crystal	space group	system	method	remark	result
SnPt2STe2Se3	Cm	-	rVV10	doubtful: it relaxed to a cell whose proportions differ from the given one's by over 8%	formation energy -0.32 eV/atom
Ni₅Pt₃	P4/mmm, No. 123	-	MEAM (force field)	-	elastic stiffness coefficient c44 99.36 GPa; Poisson's ratio (Voigt–Reuss–Hill average) 0.355; polycrystalline longitudinal elastic wave velocity v_l 4.599 km/s; isotropic aggregate V_S 2.181 km/s; θ_D^el 313.6 K
Cu₂RuSc₈	C2/m, No. 12	-	DFT (PBEsol)	without LO-TO splitting	maximum zone-center phonon frequency (no LO-TO splitting) 273 cm⁻¹
GaCu₃Y₂Ge₄	P4̄m2, No. 115	-	DFT (PBEsol)	-	density of states N(E) averaged over approximately E_F ± 0.4 eV 0.224 states/eV per atom
Ni₂Nb(001) slab	I4/mmm, No. 139	15.6 Å film	DFT (PBEsol)	-	E_vac − E_F 5.14 eV
BiTlLi₂Cl₆	R3̄, No. 148	neutral thallium self-interstitial, 30-atom cell	DD-RSH-CAM	-	calculated ε(lowest unoccupied) − ε(highest occupied) 2.911 eV; total spin magnetic moment of the cell 1 Bohr magnetons; largest on-site spin moment 0.392 Bohr magnetons
L1₁-ordered CuPt	-	copper-site lead, 1 in 16	DFT (PBEsol)	-	density of states N(E) averaged over approximately E_F ± 0.4 eV 0.514 states/eV per atom
CaIrO3	P6322	-	DFT-LDA	-	density of states N(E) averaged over approximately E_F ± 0.4 eV 0.463 states/eV per atom